| compound | system | functional | remark | summed spin population Σρ(Al) [electrons] | summed spin population Σρ(Hf) [electrons] | summed spin population Σρ(In) [electrons] | summed spin population Σρ(O) [electrons] |
|---|---|---|---|---|---|---|---|
| baddeleyite-type hafnium dioxide | In_Hf-Al_Hf pair, charge -1, spin 1/2, about C1 symmetry | r²SCAN on HSE06 geometries | this charge is never the stable one | -0.01 | -0.02 | 0.01 | 1.02 |